Computed values

rhombohedral PdBe2 (space group R-3m) by PBEsol -> net magnetization 0.00 Bohr magnetons per atom
monoclinic BeSiO3 (space group Cc) by r2SCAN -> net magnetization 0.00 Bohr magnetons per atom
orthorhombic YTh2H6 (space group Immm) by r2SCAN -> net magnetization 0.00 Bohr magnetons per atom
monoclinic bismuth monophosphide (space group C2/m) by r2SCAN -> net magnetization 0.00 Bohr magnetons per atom